Simulation summary

When a titanium-for-hafnium substitution in baddeleyite-type HfO$_{2}$ (charge -1, spin 1/2, about C1 symmetry, nucleus: O with 3 Hf at 2.11 to 2.21 Å and 1 Ti at 2.19 Å, 2.19 Å from the atom with the most spin) is calculated with DD-PBE0 on HSE06 geometries, the isotropic hyperfine parameter a for ¹⁷O is 1.52 MHz, the ¹⁷O anisotropic HFCC A$_{aniso}$ (A∥ = A$_{iso}$ + 2A_aniso) is -2.02 MHz, the e²qQ/h for ¹⁷O is 0.66 MHz and the net unpaired spin inside the atomic Voronoi polyhedron is 0.015 electrons.
When Si on Hf's site in HfSiO4 (I41/amd) (charge -1, spin 1/2, about C1 symmetry, nucleus: O with 2 Si at 1.66 to 1.74 Å and 1 Hf at 2.29 Å, 1.74 Å from the atom with the most spin) is calculated with r²SCAN on HSE06 geometries (remark: in a test radical the isotropic part was over 25% off the all-electron value), the isotropic hyperfine parameter a for ¹⁷O is -66.6 MHz and the ¹⁷O anisotropic HFCC A$_{aniso}$ (A∥ = A$_{iso}$ + 2A_aniso) is -7.60 MHz.